Calculated properties

| compound | symmetry | case | theory | remark | result |
|---|---|---|---|---|---|
| In3AsSb2 | Cm | - | r2SCAN | - | mean density of states in a window of roughly ±0.4 eV centred on E_F 0.356 states/eV per atom |
| N4Sc4Zr | I4/m | Sc-site In, 1 in 16 | PET-MAD-S 1.6 (machine-learned potential) | - | substitution energy E_sub 4.1 eV |
| PtS4Ti | I41md | - | HSE06 | - | mean density of states in a window of roughly ±0.4 eV centred on E_F 0.150 states/eV per atom |
| Mg3PdPt (110) | Cmcm | 8.8 Å film | r2SCAN | - | mean nearest-neighbour distance 2.623 Å; slab thickness between the outermost nuclei 8.481 Å; shortest interatomic distance 2.552 Å |
| CaYNi2As2 | P-3m1 | Zr substituting for Ca, 1 in 4 | LDA | doubtful: it includes the strain energy of another functional's geometry | substitution energy E_sub 0.1 eV |
| SbScTe | I4/mmm | - | PET-OMAD-S (machine-learned potential) | - | V/N 25 Å^3/atom |
| TiMo2Al2 | P4/mbm | (100) surface, 6.7 Å film | rev-vdW-DF2 | - | work function Φ 4.4 eV |
| Ag2In (001) | Cmcm | 4.8 Å film | r2SCAN | doubtful | mean density of states in a window of roughly ±0.2 eV centred on E_F 0.447 states/eV per atom |
| Al4FeGe2Sc2 (100) | I4/mmm | 4.0 Å film | PBEsol | - | mean density of states in a window of roughly ±0.2 eV centred on E_F 0.630 states/eV per atom; near-E_F spin polarization 4.59 %; highest spin moment of any atom 1.436 μB |
| AsNiSc2 | - | thin (010)-oriented layer, about 9 Å thick (on the ordered crystal's own axes), with Au for the outermost Ni | PBEsol | - | mean nearest-neighbour distance 2.604 Å; thickness between the outermost atoms 7.553 Å; minimum distance d_min from a substitution site to any atom in the rest of the slab 2.665 Å |
| LaRh2SbAs | P4/nmm | (100) surface, 8.8 Å film | MS1 | - | work function Φ 3.9 eV |
| CdGeO4Zn | Imma | - | r2SCAN | - | calculated largest eigenvalue gap in the neighborhood of the Fermi level 1.350 eV; calculated HOMO-LUMO gap 1.350 eV |